{"formula": "clean (110)-oriented AlSb surface", "case": "neutral Te atom on Sb's site, 1.61 nm² simulation cell", "xc": "r²SCAN+rVV10", "remark": "the reference's carrier lies at the surface, so it depends on that one's depth", "Bader charge of the Te atom (in the top atomic layer) [e]": -1.38, "Bader charge of the Te atom (in the second atomic layer) [e]": -1.46, "Bader charge of the Te atom (in the third atomic layer) [e]": -1.44, "Bader charge of the Te atom (in the fourth atomic layer) [e]": -1.44, "Bader charge of the Te atom (in the sixth atomic layer) [e]": -1.45}